Computed values

Crystal  Space group  Case  Theory  Remark  Result
triclinic InGa3O6  P-1, #2  -  r2SCAN+rVV10  -  incompressibility 168 GPa
CuIn2AsTe2  I-4m2  (001) surface  the study of adsorption in HSE06+D4 (starting from r2SCAN's structures)  at this coverage  ΔE_H* (HSE06+D4) 1.40 eV
orthorhombic Sc3CuN  Imma, #74  -  HSE06  -  theoretical energy band gap 0.0 eV
rhombohedral Bi2TeS2  R3m, #160  -  r2SCAN+rVV10  -  energy cost of exfoliation per unit area (ΔE_exf) 20.1 meV Å⁻²; monolayer ionization potential 6.115 eV; total magnetic moment per area of an isolated single layer 0 μB per nm²; theoretical offset of the lowest direct gap above the band gap E_g in a free-standing single layer 0.14 eV; theoretical bulk-to-monolayer band-gap widening 0.41 eV
monoclinic LiSbF4  P21/c, #14  -  G₀W₀@r2SCAN (with r2SCAN's spin-orbit coupling added)  -  theoretical G0W0+SOC direct band gap 8.46 eV; theoretical ΔE_g (direct minus fundamental, SOC-corrected G0W0) 0.00 eV
PrNi3Sb2  C2/m  (100) surface  the study of adsorption in HSE06 (starting from r2SCAN's structures)  -  energy of adsorption of OH from the Heyd–Scuseria–Ernzerhof (HSE06) functional -1.28 eV; E_ad of Cl using HSE06 -2.13 eV; HSE06 adsorption energy of Cl relative to that of OH -0.851 eV
orthorhombic Y2Co2NiB6  Cmmm, #65  -  r2SCAN  -  ΔH_f -0.6 eV atom⁻¹
rhombohedral TmTa2Fe9  R-3m, #166  -  r2SCAN  -  ΔH_f -0.1 eV atom⁻¹
orthorhombic Mg2InSbN4  Pmn21, #31  interstitial H atom  a hydrogen-like model (on r2SCAN's band mass)  a hydrogen-like estimate  donor ionization energy ΔE_D from the conduction band edge 0.03 eV; trap depth of the deepest defect level, relative to the nearest band edge 0.03 eV
tetragonal TiFe2Al5(001) surface  I4/mmm, #139  -  r2SCAN  -  surface energy σ 1.9 J/m^2
ZnSnAsP  I212121  -  HSE06 with spin-orbit coupling  -  difference between the direct and fundamental band gaps (HSE06+SOC) 0.00 eV; spin–orbit lowering of the HSE06 gap E_g 0.07 eV
tetragonal Sc2NbN3(001) surface  I4/mmm, #139  -  r2SCAN  on (001), N next to Sc, H to N  NH3 dissociated-state energy with the fragments next to each other (r2SCAN meta-GGA) 0.00 eV
triclinic SrZr27Ti26C54  P-1, #2  -  r2SCAN  -  total magnetic moment per atom 0.0 μB/atom
triclinic Sr14Nb6O29(10-1) surface  P1, #1  -  r2SCAN  perhaps lowered by a distortion  surface energy σ 0.9 J/m^2
rhombohedral Mg2TeI2  R-3m, #166  -  HSE06+D3  -  theoretical direct gap E_g^dir 3.22 eV; theoretical band gap in the presence of spin-orbit coupling 2.04 eV; calculated density 4.90 g/cc; energy above the convex hull of competing phases 12 meV per atom
triclinic BiNbO4  -  interstitial Ta atom  r2SCAN, against HSE06's band edges  -  trap depth of the deepest defect level, relative to the nearest band edge 1.23 eV
CuIn7Ga8Al16O48  C2  -  r2SCAN  -  calculated density 4.75 g/cc; energy above the convex hull of competing phases 121 meV per atom; energy of cohesion 5.45 eV atom⁻¹
tetragonal ScTiO  P4/nmm, #129  -  r2SCAN  -  elongation of the Wulff shape 1; equilibrium crystal shape (ECS) flatness 1.173; proportion of the equilibrium particle surface occupied by the dominant facet type 46 %; mean surface energy of the equilibrium morphology 1.38 J/m^2; E_f of a 5 nm nanoparticle -1.956 eV atom⁻¹
Sc4Se5S  C2/m  -  r2SCAN+rVV10  -  total magnetic moment per atom 0.0 μB/atom
rhombohedral Ba3W2O9(11-26) surface  R-3c, #167  -  r2SCAN  -  surface energy σ 0.6 J/m^2
hexagonal Nb3AlC2  P63/mmc, #194  -  r2SCAN  -  surface energy of the most stable facet and termination in the C-rich limit 2.15 J/m^2; work function of the most stable termination of the lowest-energy surface in the C-rich limit 3.95 eV
tetragonal CaSnSe2  P4/mmm, #123  -  r2SCAN  -  ΔH_f -1.4 eV atom⁻¹
O1-NiO2  P-3m1  Bi on Ni's site  r2SCAN+rVV10, against HSE06's band edges  -  donor ionization energy ΔE_D from the conduction band edge 0.27 eV; trap depth of the deepest defect level, relative to the nearest band edge 0.27 eV; defect PL peak position 1.92 eV; defect capture barrier E_b (classical) 3.19 eV
La2Hf2O7 pyrochlore  -  -  G₀W₀@r2SCAN  -  offset of the lowest direct bandgap above the fundamental bandgap in one-shot GW before excitonic corrections 0.00 eV